DFT results

## the aqueous cleavage of the Si-N bond of Si(NH2)2(OH)-NHSiH3 (a cluster model of silicon nitride) by OH⁻, 1 further explicit water, etchant at 1 mol/L, associative path
DLPNO-CCSD(T)/CBS//B3LYP-D4 plus ωB97M-V/SMD solvation results
remark: this method missed its lab check; with so few waters the separated reactants lie too high, so the etchant seems too reactive
relative Gibbs energy of the pre-reactive complex (25 °C, separated reactants as zero): -9.7 kJ mol⁻¹
ΔG‡(TS1) vs. separated reactants (Si–O formation, 25 °C): 44.8 kJ mol⁻¹
ΔG(INT) vs. separated reactants (adduct, 25 °C): 10.7 kJ mol⁻¹
Gibbs free energy of TS2 (Si–N bond cleavage with 2 H transfers) relative to the separated reactants at 25 °C: 43.2 kJ mol⁻¹
G(product complex) − G(separated reactants) at 25 °C: -31.8 kJ mol⁻¹